Simulation summary

According to PET-OMat-S (machine-learned potential), CuNiZn2Al8 in P422 has a bulk modulus B0 of 89 GPa.
According to PET-OMAD-S (machine-learned potential), the point defect In(Cd) in B1 cadmium sulfide (1 out of 16) has a substitution energy E_sub of -0.2 eV.
According to DFT-PBE, the point defect Ga(Al) (next to 8 Al, 1 Nb, 1 Ti and 2 W) in TiNbW₂Al₁₂ in Fmmm, No. 69 (1 out of 24) has a mean density of states in a window of roughly ±0.4 eV centred on EF of 0.310 states/eV per atom.
According to DFT (LDA), the neutral point defect Cᵢ in Hf₃Cu₄Ge₂ in P-62m, No. 189 (supercell of 27 atoms) has a mean density of states in a window of roughly ±0.4 eV centred on EF of 0.308 states/eV per atom.
According to DFT (LDA), the TiNbGe₄ (110) surface in F222, No. 22 (thickness t = 4.3 Å) has a vacuum work function of 4.6 eV.
At the HSE06@PBE level, the (010) surface of GaAlSb2 in Pmc21 (22.7 Å film) shows a computed bandgap energy of 1.1 eV.
According to HSEsol, the magnesium metagermanate ilmenite (0001) surface (thickness t = 4.6 Å) has an ionisation energy of 6.3 eV.
According to DFT-PBEsol, the neutral point defect v(Mg) (site 2 of 2) in Mg₂TiGeO₆ in R3, No. 146 (supercell of 40 atoms) has a M_tot per cell of 2 μ_B and a largest on-site spin moment of 0.196 μ_B.